Relaxed structures from a DFT study of cyclo[C(CH2CH3)(Si)CHCHCHCH] adsorbed on Co/Si-terminated CoSi2(110)

They can include metastable forms and reference structures, such as a clean host or a free molecule. Learned potentials proposed many of the starting structures, and made any amorphous part.

A slab (C7Co30H9Si61), relaxed in rev-vdW-DF2 with the first 54 atoms held:
107
Lattice="11.3475 0 0 -3.7825 10.6985 0 0 0 25" pbc="T T F"
Co 0 0 6
Si 6.935 0.446 6
Si 9.456 1.337 6
Co 5.043 1.783 6
Si 0.63 2.229 6
Si 3.152 3.12 6
Co -1.261 3.566 6
Si 5.674 4.012 6
Si 8.195 4.904 6
Co 3.783 5.349 6
Si -0.63 5.795 6
Si 1.891 6.687 6
Co -2.522 7.132 6
Si 4.413 7.578 6
Si 6.935 8.47 6
Co 2.522 8.915 6
Si -1.891 9.361 6
Si 0.63 10.253 6
Si 1.261 0.446 7.891
Co 8.195 0.892 7.891
Si 3.783 1.337 7.891
Si 6.304 2.229 7.891
Co 1.891 2.675 7.891
Si 8.826 3.12 7.891
Si 0 4.012 7.891
Co 6.935 4.458 7.891
Si 2.522 4.904 7.891
Si 5.043 5.795 7.891
Co 0.63 6.241 7.891
Si 7.565 6.687 7.891
Si -1.261 7.578 7.891
Co 5.674 8.024 7.891
Si 1.261 8.47 7.891
Si 3.782 9.361 7.891
Co -0.63 9.807 7.891
Si 6.304 10.253 7.891
Co 0 0 9.783
Si 6.935 0.446 9.783
Si 9.456 1.337 9.783
Co 5.043 1.783 9.783
Si 0.63 2.229 9.783
Si 3.152 3.12 9.783
Co -1.261 3.566 9.783
Si 5.674 4.012 9.783
Si 8.195 4.904 9.783
Co 3.783 5.349 9.783
Si -0.63 5.795 9.783
Si 1.891 6.687 9.783
Co -2.522 7.132 9.783
Si 4.413 7.578 9.783
Si 6.935 8.47 9.783
Co 2.522 8.915 9.783
Si -1.891 9.361 9.783
Si 0.63 10.253 9.783
Co 1.898 2.639 11.608
Si 0.029 4.023 11.649
Si 2.473 4.886 11.617
Co 0.621 6.279 11.605
Co -0.63 9.808 11.642
Si 1.252 0.415 11.665
Co 8.239 0.942 11.691
Si 3.806 1.317 11.662
Si 6.292 2.218 11.693
Si 4.974 5.751 11.735
Si 7.574 6.69 11.689
Si -1.286 7.601 11.663
Co 5.628 7.979 11.715
Si 1.27 8.5 11.666
Si 3.774 9.389 11.694
Si 6.307 10.235 11.689
Si 8.904 3.163 11.752
Co 6.937 4.454 11.782
Si 6.921 0.45 13.51
Si 9.573 1.419 13.515
Si 5.472 3.985 13.493
Si 8.377 4.935 13.501
Si 4.254 7.465 13.495
Si 6.986 8.476 13.486
Co 5.029 1.744 13.572
Si 0.766 2.147 13.582
Si 3.091 2.945 13.578
Co 3.458 5.224 13.627
Si -0.562 5.964 13.558
Si 1.74 6.774 13.602
Co -2.504 7.162 13.57
Co 2.5 8.939 13.565
Si -1.851 9.386 13.555
Si 0.583 10.231 13.553
Co -3.77 10.684 13.559
Co -0.952 3.688 13.689
Si 1.258 4.438 14.666
H 3.605 5.439 16.294
H -1.12 5.184 16.501
C -0.488 4.303 16.598
C 0.999 4.35 16.624
H 9.411 2.659 16.773
C -0.903 3.001 16.77
C 1.381 2.945 16.904
H 1.346 6.462 16.907
C 0.255 2.165 16.96
H 2.41 2.597 16.99
H 0.233 1.083 17.086
C 3.215 5.449 17.328
C 1.69 5.511 17.351
H 3.593 4.549 17.834
H 3.646 6.327 17.83
H 1.335 5.51 18.396

A slab (C7Co30H9Si61), relaxed in rev-vdW-DF2 with the first 54 atoms held:
107
Lattice="11.3475 0 0 -3.7825 10.6985 0 0 0 25" pbc="T T F"
Co 0 0 6
Si 6.935 0.446 6
Si 9.456 1.337 6
Co 5.043 1.783 6
Si 0.63 2.229 6
Si 3.152 3.12 6
Co -1.261 3.566 6
Si 5.674 4.012 6
Si 8.195 4.904 6
Co 3.783 5.349 6
Si -0.63 5.795 6
Si 1.891 6.687 6
Co -2.522 7.132 6
Si 4.413 7.578 6
Si 6.935 8.47 6
Co 2.522 8.915 6
Si -1.891 9.361 6
Si 0.63 10.253 6
Si 1.261 0.446 7.891
Co 8.195 0.892 7.891
Si 3.783 1.337 7.891
Si 6.304 2.229 7.891
Co 1.891 2.675 7.891
Si 8.826 3.12 7.891
Si 0 4.012 7.891
Co 6.935 4.458 7.891
Si 2.522 4.904 7.891
Si 5.043 5.795 7.891
Co 0.63 6.241 7.891
Si 7.565 6.687 7.891
Si -1.261 7.578 7.891
Co 5.674 8.024 7.891
Si 1.261 8.47 7.891
Si 3.782 9.361 7.891
Co -0.63 9.807 7.891
Si 6.304 10.253 7.891
Co 0 0 9.783
Si 6.935 0.446 9.783
Si 9.456 1.337 9.783
Co 5.043 1.783 9.783
Si 0.63 2.229 9.783
Si 3.152 3.12 9.783
Co -1.261 3.566 9.783
Si 5.674 4.012 9.783
Si 8.195 4.904 9.783
Co 3.783 5.349 9.783
Si -0.63 5.795 9.783
Si 1.891 6.687 9.783
Co -2.522 7.132 9.783
Si 4.413 7.578 9.783
Si 6.935 8.47 9.783
Co 2.522 8.915 9.783
Si -1.891 9.361 9.783
Si 0.63 10.253 9.783
Si 0.088 3.982 11.533
Co 8.221 0.993 11.648
Co 1.925 2.598 11.592
Si 2.513 4.829 11.561
Co 5.592 8.041 11.624
Si 3.816 9.464 11.613
Co -0.626 9.769 11.607
Si 1.26 0.386 11.671
Si 3.828 1.299 11.663
Si 6.316 2.277 11.677
Si 8.872 3.228 11.725
Si 4.96 5.831 11.725
Si 7.503 6.77 11.67
Si -1.235 7.552 11.75
Si 1.268 8.462 11.746
Si 6.303 10.276 11.709
Co 6.922 4.531 11.77
Co 0.693 6.153 12.308
Si 9.594 1.509 13.548
Si 0.731 2.148 13.542
Si 3.155 3.017 13.533
Co -0.932 3.856 13.475
Si 5.469 4.049 13.514
Si 8.342 5.106 13.477
Co 3.364 5.389 13.521
Co 8.618 7.465 13.535
Co 2.575 9.479 13.46
Co 5.135 1.73 13.576
Si 4.288 7.734 13.567
Si -1.738 9.496 13.646
Si 0.472 10.316 13.562
Co 7.593 10.615 13.586
Si 6.562 8.511 13.687
Si 7.296 0.854 13.808
Si 1.922 7.302 13.937
Si -0.887 6.216 14.031
Si 1.257 4.492 14.378
C 1.128 7.43 15.728
C -0.023 6.398 15.771
H 0.811 8.469 15.894
H -1.013 3.801 16.185
C 0.72 5.088 16.169
H 1.004 2.264 16.462
H -0.767 6.665 16.548
C 2.13 6.892 16.702
C -0.178 4.06 16.865
C 1.91 5.585 16.934
H 2.978 7.473 17.066
C 0.53 2.784 17.312
H 2.55 4.934 17.53
H -0.641 4.558 17.739
H -0.183 2.083 17.769
H 1.315 2.992 18.053

A slab (C7Co30H9Si61), relaxed in rev-vdW-DF2 with the first 54 atoms held:
107
Lattice="11.3475 0 0 -3.7825 10.6985 0 0 0 25" pbc="T T F"
Co 0 0 6
Si 6.935 0.446 6
Si 9.456 1.337 6
Co 5.043 1.783 6
Si 0.63 2.229 6
Si 3.152 3.12 6
Co -1.261 3.566 6
Si 5.674 4.012 6
Si 8.195 4.904 6
Co 3.783 5.349 6
Si -0.63 5.795 6
Si 1.891 6.687 6
Co -2.522 7.132 6
Si 4.413 7.578 6
Si 6.935 8.47 6
Co 2.522 8.915 6
Si -1.891 9.361 6
Si 0.63 10.253 6
Si 1.261 0.446 7.891
Co 8.195 0.892 7.891
Si 3.783 1.337 7.891
Si 6.304 2.229 7.891
Co 1.891 2.675 7.891
Si 8.826 3.12 7.891
Si 0 4.012 7.891
Co 6.935 4.458 7.891
Si 2.522 4.904 7.891
Si 5.043 5.795 7.891
Co 0.63 6.241 7.891
Si 7.565 6.687 7.891
Si -1.261 7.578 7.891
Co 5.674 8.024 7.891
Si 1.261 8.47 7.891
Si 3.782 9.361 7.891
Co -0.63 9.807 7.891
Si 6.304 10.253 7.891
Co 0 0 9.783
Si 6.935 0.446 9.783
Si 9.456 1.337 9.783
Co 5.043 1.783 9.783
Si 0.63 2.229 9.783
Si 3.152 3.12 9.783
Co -1.261 3.566 9.783
Si 5.674 4.012 9.783
Si 8.195 4.904 9.783
Co 3.783 5.349 9.783
Si -0.63 5.795 9.783
Si 1.891 6.687 9.783
Co -2.522 7.132 9.783
Si 4.413 7.578 9.783
Si 6.935 8.47 9.783
Co 2.522 8.915 9.783
Si -1.891 9.361 9.783
Si 0.63 10.253 9.783
Co 1.906 2.638 11.605
Si 2.471 4.881 11.615
Co 0.617 6.275 11.608
Co -0.631 9.811 11.641
Si 1.247 0.414 11.665
Co 8.232 0.945 11.662
Si 3.81 1.318 11.667
Si 6.288 2.212 11.7
Si 0.019 4.025 11.667
Si 4.973 5.753 11.735
Si 7.57 6.692 11.684
Si -1.285 7.604 11.661
Co 5.623 7.98 11.716
Si 1.27 8.502 11.666
Si 3.77 9.398 11.697
Si 6.299 10.243 11.688
Si 8.911 3.152 11.763
Co 6.938 4.45 11.791
Si 6.969 0.48 13.541
Si 0.757 2.138 13.533
Si 5.454 3.982 13.49
Si 8.38 4.948 13.485
Si 4.253 7.469 13.503
Si 6.987 8.474 13.484
Si 9.512 1.39 13.55
Co 5.027 1.738 13.583
Si 3.071 2.935 13.615
Co 3.451 5.226 13.626
Si -0.555 5.958 13.586
Si 1.753 6.797 13.579
Co -2.502 7.163 13.562
Co 2.503 8.962 13.567
Si -1.859 9.389 13.554
Si 0.571 10.23 13.554
Co 7.563 10.686 13.557
Co -0.957 3.676 13.733
Si 1.252 4.471 14.652
H -0.268 2.341 16.329
C -0.33 3.423 16.421
H 8.849 3.79 16.51
H 3.595 5.044 16.454
C 9.866 4.175 16.558
C 0.857 4.311 16.582
C -1.112 5.539 16.848
H 2.398 2.843 16.933
C 0.255 5.63 16.891
H -1.812 6.365 16.967
H 0.832 6.538 17.058
C 2.059 3.793 17.382
C 3.225 4.776 17.459
H 4.067 4.336 18.013
H 2.938 5.707 17.968
H 1.709 3.55 18.4

A slab (C7Co30H9Si61), relaxed in rev-vdW-DF2 with the first 54 atoms held:
107
Lattice="11.3475 0 0 -3.7825 10.6985 0 0 0 25" pbc="T T F"
Co 0 0 6
Si 6.935 0.446 6
Si 9.456 1.337 6
Co 5.043 1.783 6
Si 0.63 2.229 6
Si 3.152 3.12 6
Co -1.261 3.566 6
Si 5.674 4.012 6
Si 8.195 4.904 6
Co 3.783 5.349 6
Si -0.63 5.795 6
Si 1.891 6.687 6
Co -2.522 7.132 6
Si 4.413 7.578 6
Si 6.935 8.47 6
Co 2.522 8.915 6
Si -1.891 9.361 6
Si 0.63 10.253 6
Si 1.261 0.446 7.891
Co 8.195 0.892 7.891
Si 3.783 1.337 7.891
Si 6.304 2.229 7.891
Co 1.891 2.675 7.891
Si 8.826 3.12 7.891
Si 0 4.012 7.891
Co 6.935 4.458 7.891
Si 2.522 4.904 7.891
Si 5.043 5.795 7.891
Co 0.63 6.241 7.891
Si 7.565 6.687 7.891
Si -1.261 7.578 7.891
Co 5.674 8.024 7.891
Si 1.261 8.47 7.891
Si 3.782 9.361 7.891
Co -0.63 9.807 7.891
Si 6.304 10.253 7.891
Co 0 0 9.783
Si 6.935 0.446 9.783
Si 9.456 1.337 9.783
Co 5.043 1.783 9.783
Si 0.63 2.229 9.783
Si 3.152 3.12 9.783
Co -1.261 3.566 9.783
Si 5.674 4.012 9.783
Si 8.195 4.904 9.783
Co 3.783 5.349 9.783
Si -0.63 5.795 9.783
Si 1.891 6.687 9.783
Co -2.522 7.132 9.783
Si 4.413 7.578 9.783
Si 6.935 8.47 9.783
Co 2.522 8.915 9.783
Si -1.891 9.361 9.783
Si 0.63 10.253 9.783
Si 1.173 8.502 11.533
Co 8.17 0.79 11.646
Co 1.888 2.712 11.607
Si 8.793 3.017 11.614
Co 7.016 4.439 11.624
Si -1.251 7.652 11.561
Co -0.664 9.884 11.594
Si 1.215 0.483 11.663
Si 3.785 1.395 11.673
Si 6.305 2.204 11.708
Si -0.006 4.02 11.747
Si 2.498 4.927 11.749
Si 5.106 5.713 11.668
Si 7.647 6.651 11.724
Si 3.738 9.252 11.724
Si 6.292 10.204 11.677
Co 5.686 7.95 11.763
Co 0.57 6.331 12.315
Si 6.796 0.274 13.544
Co 10.036 3.003 13.46
Co 3.999 5.009 13.532
Co -2.108 7.092 13.52
Si 4.279 7.372 13.483
Si 7.131 8.431 13.517
Co 2.2 8.624 13.472
Si -1.896 9.463 13.532
Co 11.255 0.052 13.576
Co 5.016 1.868 13.588
Si 0.789 2.165 13.564
Si 2.998 2.984 13.646
Si 8.323 4.747 13.566
Si 0.527 10.332 13.556
Si 6.054 3.966 13.693
Si 9.094 0.93 13.805
Si -0.659 5.177 13.941
Si 2.159 6.256 14.029
Si 0.008 7.969 14.351
C 0.134 5.06 15.735
C 1.296 6.082 15.77
H 0.44 4.019 15.911
C 0.557 7.399 16.146
H 2.249 8.75 16.137
H 2.038 5.803 16.541
C -0.868 5.616 16.701
C 1.412 8.486 16.811
C -0.638 6.923 16.916
H 0.808 9.407 16.905
H -1.723 5.045 17.066
H -1.269 7.595 17.501
H 2.644 7.228 18.113
C 1.963 8.089 18.182
H 2.528 8.923 18.622
H 1.154 7.819 18.876

A slab (C7Co30H9Si61), relaxed in rev-vdW-DF2 with the first 54 atoms held:
107
Lattice="11.3475 0 0 -3.7825 10.6985 0 0 0 25" pbc="T T F"
Co 0 0 6
Si 6.935 0.446 6
Si 9.456 1.337 6
Co 5.043 1.783 6
Si 0.63 2.229 6
Si 3.152 3.12 6
Co -1.261 3.566 6
Si 5.674 4.012 6
Si 8.195 4.904 6
Co 3.783 5.349 6
Si -0.63 5.795 6
Si 1.891 6.687 6
Co -2.522 7.132 6
Si 4.413 7.578 6
Si 6.935 8.47 6
Co 2.522 8.915 6
Si -1.891 9.361 6
Si 0.63 10.253 6
Si 1.261 0.446 7.891
Co 8.195 0.892 7.891
Si 3.783 1.337 7.891
Si 6.304 2.229 7.891
Co 1.891 2.675 7.891
Si 8.826 3.12 7.891
Si 0 4.012 7.891
Co 6.935 4.458 7.891
Si 2.522 4.904 7.891
Si 5.043 5.795 7.891
Co 0.63 6.241 7.891
Si 7.565 6.687 7.891
Si -1.261 7.578 7.891
Co 5.674 8.024 7.891
Si 1.261 8.47 7.891
Si 3.782 9.361 7.891
Co -0.63 9.807 7.891
Si 6.304 10.253 7.891
Co 0 0 9.783
Si 6.935 0.446 9.783
Si 9.456 1.337 9.783
Co 5.043 1.783 9.783
Si 0.63 2.229 9.783
Si 3.152 3.12 9.783
Co -1.261 3.566 9.783
Si 5.674 4.012 9.783
Si 8.195 4.904 9.783
Co 3.783 5.349 9.783
Si -0.63 5.795 9.783
Si 1.891 6.687 9.783
Co -2.522 7.132 9.783
Si 4.413 7.578 9.783
Si 6.935 8.47 9.783
Co 2.522 8.915 9.783
Si -1.891 9.361 9.783
Si 0.63 10.253 9.783
Co 8.183 0.923 11.609
Co 6.934 4.46 11.641
Co 5.686 7.986 11.604
Si 3.811 9.376 11.647
Si 6.259 10.231 11.619
Si 1.19 0.405 11.736
Si 3.792 1.343 11.689
Si 6.282 2.253 11.663
Co 1.847 2.631 11.715
Si 8.834 3.151 11.666
Si -0.008 4.041 11.694
Si 2.521 4.89 11.691
Si 5.032 5.764 11.667
Co 0.668 6.291 11.684
Si 7.59 6.664 11.663
Si -1.275 7.569 11.696
Si 1.339 8.506 11.75
Co -0.629 9.805 11.787
Si 0.479 2.118 13.505
Si 3.204 3.126 13.488
Si -0.638 5.812 13.516
Si 1.988 6.767 13.532
Si 4.54 7.492 13.549
Si -2.102 9.338 13.495
Si 0.822 10.293 13.485
Si 7.012 0.606 13.592
Si 9.325 1.432 13.571
Co 5.069 1.816 13.567
Co 10.069 3.598 13.562
Si 5.716 4.039 13.559
Si 8.144 4.884 13.556
Co 3.79 5.335 13.56
Co 8.804 7.098 13.573
Si 6.858 8.304 13.585
Co 7.242 10.578 13.632
Co 2.825 9.033 13.681
Si 5.031 9.788 14.683
H 6.46 7.459 16.3
H 3.487 7.835 16.585
C 4.753 9.737 16.642
C 3.51 8.921 16.661
H 1.381 9.44 16.807
C 2.424 9.754 16.797
C 6.67 0.414 16.925
C 8.039 0.421 16.852
H 8.691 1.292 16.915
H 6.03 1.29 17.027
H 6.87 9.88 17.062
C 6.317 7.8 17.337
C 6.004 9.292 17.416
H 5.509 7.197 17.778
H 7.241 7.576 17.888
H 5.852 9.576 18.472
